| compound | symmetry | system | method | result |
|---|---|---|---|---|
| BaCu2Ga | R-3m | (10-14) surface | DFT (r2SCAN) | surface energy σ 0.8 J m-2 |
| trigonal IrTeI | No. 156 | - | vdW-DF-cx | formation energy per atom -0.1 eV per atom |
| cubic Ru$_{3}$Ge$_{5}$As$_{2}$ | No. 217 | interstitial H ($\mathrm{H_{i}}$) | DFT (r2SCAN) | binding energy for single-H insertion -0.66 eV; effective volume of one added hydrogen atom 3.3 Å3; ΔM$_{tot}$ of the cell on adding one H atom 0.00 Bohr magnetons |
| orthorhombic GdSI | No. 59 | - | r2SCAN+D4 | net magnetization 0.0 Bohr magnetons per atom |